Calculated properties

crystal  case  method  remark  result
free-standing (111) slab of polar orthorhombic (Pca21) HfO₂ with 6 cation layers  polar axis c, with 1 × (OH⁻ added on the positive face and H⁺ added on the negative face), doped with 2 Al for Hf and 1 O vacancy per 45 Å² cell, dopants in the outermost cation layer at the polarization's positive face  PBEsol on r²SCAN+rVV10 geometries  not checked against measurements; includes a lasting rearrangement of the host  E_sol (α-Al2O3 and m-HfO₂ references) 0.448 eV per Al
a free-standing (101) film of 6 cation layers cut from tetragonal (P42/nmc) ZrO2  indexed on a 3.6 × 3.6 × 5.2 Å cell, bare, doped with 1 Al for Zr and 1 F for O per 45 Å² cell, dopants in the second cation layer  r²SCAN on r²SCAN+rVV10 geometries  not checked against measurements  E_sol(Al) per Al, corundum and HF absorbed, monoclinic ZrO₂ and H₂O expelled -0.133 eV per Al; doping-induced shift of the dopant-side vacuum level relative to the far-side vacuum level -0.03 eV
substrate-free TiO₂ film (tetragonal rutile, P42/mnm) with (110) orientation and 6 layers of cations  2×1 cell, bare, doped with 1 Al for Ti and 1 F for O per 38 Å² cell, dopants in the middle layers  r²SCAN+rVV10  not checked against measurements  solution energy (taking up corundum and HF and giving off rutile TiO2 and H2O) -0.448 eV per Al; absolute change in vacuum-level offset upon doping 0.20 eV